Simulation summary

compound  space group  system  theory  result
Ca2N2Zn  C2/m, monoclinic  -  DFT-r2SCAN  frequency of the lowest Γ-point optical mode (negative values denote imaginary frequencies) 110.3 1/cm; Tr(κL)/3 at 300 K 5.014 W/(m·K); Tr(κL)/3 at 300 K with zero isotopic mass variance 5.095 W/(m·K)
TlGeSbCl6  P312  -  revTPSS  average volume per atom 31.8 Å³/atom
RuAl7  P4/mmm  -  AM05  average DOS within approximately ±0.2 eV of the Fermi level 0.403 states/eV per atom
Pb2S3Sn  Immm, orthorhombic  (010) biaxial strain, ε = +1.5%  SG4  E_strain 5.266 meV per atom; ⟨σ∥⟩ (tension positive) 2.241 GPa
BaGe2O6Pb  Fm-3m, cubic  -  DFT-PBEsol  calculated band gap 0.00 eV
GaTaV  Imma, orthorhombic  (100) biaxial strain, ε = +1%  DFT-HSE06  calculated band gap 0.00 eV
Mg2RaS2Se  Immm, orthorhombic  -  PET-MAD-S 1.6 (machine-learned potential)  maximum zone-centre phonon frequency ω_max of the modelled cell 319.2 1/cm; alloy formation enthalpy from the Immm parent compounds RaMg2S3 and RaMg2Se3 1.187 meV per atom
YPt5Te  P4/mmm  -  DFT-r2SCAN  density 15.36 g/cc; nearest-neighbor distance averaged over all atoms 2.765 Å; unit-cell parameter a 4.071 Å; mean first-shell distance at the Pt site 2.870 Å